H-terminated Si(100)-(2×1), one H per dimer atom, etch step (*Ge)2(*SiH)SiF + HF(g) → (*Ge)(*SiH)SiF2 + *GeH (HF breaking the Si-Ge back bond; Ge in place of two of the site's Si neighbours), 1.18 nm² cell | transition-state theory on RPBE//r2SCAN+rVV10 (remark: r2SCAN+rVV10 missed its lab check on barriers) | log10 of the reaction rate per free site (s⁻¹) from the gas at 1 Torr and 25 °C: -20.7 | log10 of the reaction rate per free site (s⁻¹) from the gas at 1 Torr and 250 °C: -10.6 | log10 of the reaction rate per free site (s⁻¹) from the gas at 1 Torr and 600 °C: -5.0
amorphous SiO2 with 4.1 OH per nm², etch step (*O)Si(OH)3 + H2O(g) → *OH + Si(OH)4(g) (H2O breaking the last Si-O back bond, with a neighbouring group of the surface as the proton's relay; once the site has reacted with 1 H2O), at a site where one Si atom starts bonded to O at 1.61, O at 1.62, O at 1.63, O at 1.64 Å, 1.45 nm² cell | transition-state theory on r2SCAN+rVV10 (remark: this method missed its lab check on barriers; one patch of a glass that a learned potential made; one site of one small amorphous model; the products lie above the transition state; the surface is metastable, as it has a lower form) | log10 of the reaction rate per free site (s⁻¹) from the gas at 1 Torr and 25 °C: -8.4 | log10 of the reaction rate per free site (s⁻¹) from the gas at 1 Torr and 250 °C: -4.4 | log10 of the reaction rate per free site (s⁻¹) from the gas at 1 Torr and 600 °C: -2.1 | log10 of the unimolecular rate constant in s⁻¹ at 25 °C, adsorbed state to transition state: -7.6 | log10 of the unimolecular rate constant in s⁻¹ at 250 °C, adsorbed state to transition state: 0.7 | log10 of the unimolecular rate constant in s⁻¹ at 600 °C, adsorbed state to transition state: 5.0